Calculated properties

Q: What does r2SCAN give for TmPS in Pnma (at 600 K)?
A: The median speed (heat carriers along the best direction) is 1.8 km/s and the median lifetime (heat carriers along the best direction) is 5.3 ps.

Task: estimate the r2SCAN result for monoclinic MnV2Se2S2 in C2/m, #12 (T/K = 300).
Answer: frequency below which heat is carried in 100 nm grains (50%) 74 cm-1 and frequency below which heat is carried in 100 nm grains (90%) 212 cm-1

Task: estimate the r2SCAN+rVV10 result for tetragonal MgCdSn2P4 in I-4, #82 (T/K = 600).
Answer: cubic forces at classical thermal displacements percent of harmonic 25, four phonon percent of heat carrying phonons scattering 25 and tunnelling percent of conductivity 2

Task: estimate the HSE06 + SOC result for holes in KYGeS4 in P21.
Answer: Seebeck coefficient at 300 K (doping 1e+18 per cm³) 564 μV/K, Seebeck coefficient at 300 K (doping 1e+19 per cm³) 366 μV/K, Seebeck coefficient at 300 K (doping 1e+20 per cm³) 179 μV/K and Seebeck coefficient at 300 K (doping 1e+21 per cm³) 39 μV/K